PET-OMAD-S (machine-learned potential) run on PZT 60/40 in Cm, uniaxially strained by -1% along [100] finished: E_strain = 0.992 meV/atom, σ (uniaxial, tension positive) = -1.463 GPa
PBE run on La2ScAlO6 in I4/m, +3% biaxial strain in the (001) plane, other dimensions held finished: E_strain = 22.68 meV/atom, average in-plane normal stress (+ tensile, − compressive) = 9.114 GPa
LDA run on NiFe3N in Pm-3m, uniaxially strained by -1.5% along [110] (remark: doubtful: it includes the strain energy of another functional's geometry) finished: E_strain = -3.706 meV/atom
SevenNet-l3i5 (machine-learned potential) run on Al3GaAs4 in P2/m, +1% (100) biaxial strain finished: E_strain = 0.828 meV/atom, average in-plane normal stress (+ tensile, − compressive) = 0.708 GPa
EAM (force field) run on Fe2CoPd5 in P4/mmm, +1.5% biaxial strain in the (100) plane, other dimensions held finished: E_strain = 8.053 meV/atom, average in-plane normal stress (+ tensile, − compressive) = 6.081 GPa
PBEsol run on GeSi2 in C2/m, +1.5% (001) biaxial strain finished: E_strain = 4.979 meV/atom, average in-plane normal stress (+ tensile, − compressive) = 2.508 GPa
GFN1-xTB (tight binding) run on spinel cadmium gallium oxide in Fd-3m, -1% (001) biaxial strain finished: E_strain = 0.605 meV/atom, average in-plane normal stress (+ tensile, − compressive) = -0.799 GPa
MACE-MPA-0 (machine-learned potential) run on NbRuO4 in Cmmm, uniaxially strained by +1.2% along [100] finished: E_strain = 1.325 meV/atom, σ (uniaxial, tension positive) = 3.003 GPa